## α-cristobalite SiO2(101) with 4.9 single silanols per nm², reaction O-WF5* + HCOOH → O-WF4(O2CH)* + HF (co-reactant's ligand exchange; following O-H* + WF6 → O-WF5* + HF; the grafted W is bonded to one O of the surface), 1.63 nm² cell
rev-vdW-DF2//r²SCAN+rVV10 results
remark: not checked against measurements
E(pre-reaction complex) − E(surface) − E(gas-phase reactant): -0.78 eV
energy of reaction ΔEr (reactants and products both separated): 0.37 eV
E(separated products) − E(separated reactants) at the best site found: 0.30 eV
energy of reaction with all products still adsorbed, relative to the isolated reactants: -0.16 eV
energy change on desorption of the product molecule (adsorbed → gas): 0.53 eV